Ge3 Nd1 Ni1 [Cmmm]
functional: DFT-PBE
mean atomic volume: 19.1 A^3/atom

Au1 Cr1 O2 [C2/m]
functional: DFT-PBEsol
density: 10.07 g/cc
mean nearest-neighbor separation: 2.004 Å
unit-cell parameter a: 5.007 Å
lattice parameter b: 2.975 Å
lattice parameter c: 6.416 Å
interaxial angle β in the conventional cell: 104.2 degrees

Cd1 Pb1 Te2 [P4/mmm], at 4 GPa
functional: DFT-PBEsol
electronic DOS in a window of about ±0.2 eV centered on the Fermi energy: 0.227 states/eV per atom
⟨vF⟩: 5.356 10⁵ m/s

erbium orthoniobate [I-4m2], +4.5% biaxial strain in the (001) plane
functional: DFT-PBEsol
net magnetization: 0.50 Bohr magnetons per atom

Bi2Se3, sheet
functional: DFT (LDA)
ionisation energy: 5.96 eV

Li2 Pb1 Si1 [P6_3/mmc], at 1 GPa
functional: LAK
theoretical band gap Eg: 0.00 eV

Ca2 Cs1 K1 Sb2 [Pmmm]
functional: DFT-PBEsol
electronic DOS in a window of about ±0.2 eV centered on the Fermi energy: 0.292 states/eV per atom

BaMgFeH6 [F-43m]
functional: DFT-r2SCAN
theoretical band gap Eg: 1.98 eV